- triclinic W9PoO30 (P1): r2SCAN+U E_f -2.03 eV per atom
- CuZr2N2S2 (P2/m): r2SCAN meta-GGA E_f -1.39 eV per atom
- monoclinic Co3NiSi4 (Pm): r2SCAN meta-GGA E_f -0.44 eV per atom
- orthorhombic K40BiCu7O16Se8 (Fmm2): HSEsol E_f -1.14 eV per atom